Computed values

Q: What does PET-OMat-S (machine-learned potential) give for orthorhombic ZrB in Pnma, #62?
A: The G_VRH is 128.5 GPa, the polycrystalline Young's modulus (Hill) is 305.0 GPa, the polycrystalline Poisson's ratio ν (Hill average) is 0.187, the polycrystalline longitudinal sound velocity is 7.310 km/s, the S-wave velocity of the polycrystalline material is 4.537 km/s and the Debye temperature from elastic constants is 624.3 K.

Task: estimate the r2SCAN+D3(BJ) result for Sn2MgO3 in Pmn21.
Answer: calculated lowest direct band-gap energy E_dir 1.600 eV

Task: estimate the DFT (r2SCAN) result for monoclinic BaPd2S4 in P21/m, #11.
Answer: volume 22.4 Å3/atom

Q: What does DFT-PBEsol give for tetragonal LaAg2O4 in I41/a, #88 (biaxial ε∥ = +1.5%, (001) plane)?
A: The volume is 13.7 Å3/atom.

Task: estimate the DFT-PBEsol result for triclinic CuAgP2O4 in P1, #1.
Answer: calculated bandgap 2.42 eV

Task: estimate the DFT-PBEsol result for rhombohedral ordered Mg0.5Cd0.5Se0.5Te0.5 in R3m, #160 (biaxial ε∥ = -1%, (10-10) plane).
Answer: volume 29.9 Å3/atom

Q: What does DFT (r2SCAN) give for tetragonal Ti2Rh2CoCuAl2 in P-4m2, #115?
A: The incompressibility is 183 GPa.

Q: What does hybrid DFT (HSE06) give for cubic MgZrCo2 in Fm-3m, #225?
A: The volume is 14.2 Å3/atom.

Task: estimate the hybrid DFT (HSE06) result for tetragonal Fe3PdNi12 in P4/mmm, #123.
Answer: volume 11.5 Å3/atom

Q: What does DFT (LDA) give for rhombohedral In2CoNiSn2 in R3m, #160 (biaxial ε∥ = -0.8%, (11-20) plane)?
A: The density of electronic states g(E) within roughly 0.2 eV on either side of the Fermi level is 0.559 states/eV per atom, the E(ε) − E(0) is 1.234 meV per atom and the average in-plane stress (tensile positive) is -1.462 GPa.

Q: What does DFT-PBEsol give for CrNi3 in Pmmm (+1% biaxial strain in the (001) plane)?
A: The volume is 10.6 Å3/atom.

Q: What does DFT (r2SCAN) give for tetragonal Ba2ScTaO6 in P4/mmm, #123 (uniaxial strain ∥ [001]: -1%)?
A: The E(ε) − E(0) is 1.263 meV per atom and the uniaxial stress (tension positive) is -2.485 GPa.

Task: estimate the MS-B86bl result for orthorhombic RhNi3 in Pmmn, #59.
Answer: density of electronic states g(E) within roughly 0.2 eV on either side of the Fermi level 1.215 states/eV per atom, near-EF spin polarization -64.94 % and maximum atom-resolved spin moment 0.867 μ_B

Q: What does DFT (r2SCAN) give for tetragonal PbHgSi2P4 in I-4, #82 (remark: doubtful: it includes the strain energy of another functional's geometry)?
A: The formation energy from the elements is 0.00 eV/atom.

Task: estimate the PET-OMat-S (machine-learned potential) result for monoclinic W5Co2Ni5 in C2/m, #12.
Answer: formation energy from the elements 0.07 eV/atom

Q: What does DFT (r2SCAN) give for tetragonal NiPd2Co in I4/mmm, #139 (remark: doubtful: it relaxed to a cell whose proportions differ from the given one's by over 8%)?
A: The polycrystalline Poisson's ratio ν (Hill average) is 0.341, the polycrystalline longitudinal sound velocity is 5.086 km/s, the S-wave velocity of the polycrystalline material is 2.498 km/s and the Debye temperature from elastic constants is 353.7 K.

Q: What does hybrid DFT (HSE06) give for monoclinic Ba2LaTaO6 in P21/c, #14 ([001]–[010] shear strain: +6.75%)?
A: The calculated bandgap is 4.93 eV.

Task: estimate the DFT-PBEsol result for TiGa7 in Fm-3m (+1% biaxial strain in the (001) plane, other dimensions held).
Answer: density of electronic states g(E) within roughly 0.2 eV on either side of the Fermi level 0.541 states/eV per atom, E(ε) − E(0) 1.719 meV per atom and average in-plane stress (tensile positive) 1.771 GPa

Task: estimate the DFT (r2SCAN) result for tetragonal BiAsO4 in I41/amd, #141 (remark: doubtful).
Answer: hole conductivity effective mass (directional harmonic mean) 0.787 m_0

Q: What does HSE03 give for cubic TaRuCoGa in F-43m, #216?
A: The magnetization M is 0.25 μ_B/atom.

Q: What does MACE-MPA-0 (machine-learned potential) give for cubic ScNbMnFe in P-43m, #215?
A: The G_VRH is 58.37 GPa, the polycrystalline Young's modulus (Hill) is 150.8 GPa, the highest phonon frequency at q = 0 for the cell used in the calculation is 234.5 1/cm, the energy per atom referenced to the F-43m atomic arrangement is 1.791 meV per atom, the polycrystalline Poisson's ratio ν (Hill average) is 0.292 and the polycrystalline longitudinal sound velocity is 5.381 km/s.

Q: What does DFT (r2SCAN) give for monoclinic Co4Pd5Ni in P2/m, #10?
A: The density of electronic states g(E) within roughly 0.2 eV on either side of the Fermi level is 0.861 states/eV per atom, the near-EF spin polarization is -68.18 % and the maximum atom-resolved spin moment is 2.119 μ_B.

Q: What does PET-OMat-S (machine-learned potential) give for SrCaNI in P-3m1?
A: The volume is 25.2 Å3/atom.

Q: What does DFT (r2SCAN) give for monoclinic RbGdSeS in P2/m, #10 (fixed CsGdSeS cell)?
A: The incompressibility is 30 GPa.